Computed values

With r2SCAN, we obtain for orthorhombic InGa2Sn4 (Cmmm, orthorhombic) a D(E_F) of 0.48 per eV per atom.
Calculations on tetragonal Ba2Au2In (P4/mbm, tetragonal) with r2SCAN yield a D(E_F) of 0.67 per eV per atom.
Calculations on orthorhombic Sr4AuIn (Pnma, orthorhombic) with r2SCAN yield a D(E_F) of 0.67 per eV per atom.
With r2SCAN, we obtain for tetragonal Ti2Mn2Ir2AlSi (P-4m2, tetragonal) a D(E_F) of 0.062 per eV per atom.
With r2SCAN, we obtain for orthorhombic SrAgGa3 (Cmcm, orthorhombic) a D(E_F) of 0.32 per eV per atom.
With r2SCAN, we obtain for monoclinic Y2Pt2Si (C2/c, monoclinic) a D(E_F) of 0.53 per eV per atom.
Calculations on monoclinic Ca2AlTiO6 (P21/c, monoclinic) with r2SCAN yield a D(E_F) of 0.40 per eV per atom.
Calculations on La2Cr2C2N (C2/m) with r2SCAN yield a D(E_F) of 0.52 per eV per atom.
With r2SCAN, we obtain for tetragonal Ba3Ir4Si16 (I4/mmm, tetragonal) a D(E_F) of 0.56 per eV per atom.
Calculations on orthorhombic CoNi3P2 (Ibam, orthorhombic) with r2SCAN yield a D(E_F) of 0.51 per eV per atom.
Calculations on tetragonal Mn3Pd4Al (I4/mmm, tetragonal) with r2SCAN yield a D(E_F) of 0.30 per eV per atom.
Calculations on cubic Rh3Sb (Pm-3m, cubic) with r2SCAN yield a D(E_F) of 0.38 per eV per atom.
Calculations on orthorhombic TiRuAs (Pnma, orthorhombic) with r2SCAN yield a D(E_F) of 0.75 per eV per atom.
Calculations on tetragonal LaPtSi (I41md, tetragonal) with r2SCAN yield a D(E_F) of 0.63 per eV per atom.
With r2SCAN, we obtain for Y6PtCu2 (Immm) a D(E_F) of 0.86 per eV per atom.
With r2SCAN, we obtain for tetragonal Pd9AuIn2 (P4/mmm, tetragonal) a D(E_F) of 0.75 per eV per atom.
Calculations on orthorhombic La4CoBiSb (Cmcm, orthorhombic) with r2SCAN+rVV10 yield a D(E_F) of 0.73 per eV per atom.
Calculations on monoclinic RhAgZn4 (C2/m, monoclinic) with r2SCAN yield a D(E_F) of 0.29 per eV per atom.
With r2SCAN, we obtain for CaScHf2N4 (Imma) a D(E_F) of 0.15 per eV per atom.
With r2SCAN, we obtain for V7W6 (R-3m) a D(E_F) of 0.68 per eV per atom.
With r2SCAN, we obtain for cubic CaAu2Sn (Fm-3m, cubic) a D(E_F) of 0.34 per eV per atom.
With r2SCAN, we obtain for monoclinic ZrPd2Zn2 (C2/m, monoclinic) a D(E_F) of 0.42 per eV per atom.
Calculations on monoclinic Pd8Ge2S (C2/m, monoclinic) with r2SCAN yield a D(E_F) of 0.35 per eV per atom.
Calculations on cubic Sc3IrO (Pm-3m, cubic) with r2SCAN yield a D(E_F) of 1.01 per eV per atom.